- anatase (titanium dioxide), nearest-neighbor v_Ti–F_O pair, energetically preferred configuration in each charge state: HSE (remark: not checked against measurements) change in defect formation energy at -1.5% volumetric strain under hydrostatic deformation, charge state -3, Fermi level at the VBM 44 meV, ΔE_form (-2% biaxial strain, (001) plane, q = -3, EF at VBM) 568 meV, ΔE_form (-1% strain, uniaxial stress ∥ [100], q = -3, EF at VBM, most stable orientation) 119 meV
- (0001)-oriented α-Al₂O₃ with its surface hydroxylated to 15.3 bridging OH per nm², surface O atom (bonded to H and 2 Al, and to Al of the adsorbate; donating 2 H bonds to O; 0.1 Å above the adsorbate-free surface's top heavy atom) beside the adsorbed product of the step O-H* + AlMe2(OiPr) → O-AlMe(OiPr)* + CH4, surface coverage 0.73 nm⁻²: HSE06 ΔSCF on r2SCAN+rVV10 geometries (remark: its lab check passed, but had no case like this; the product may have lower forms) oxygen 1s ionisation energy referred to the adsorbate-free surface's vacuum level after calibration against a single measured line 536.14 eV, O 1s BE shift from the substrate signal 1.99 eV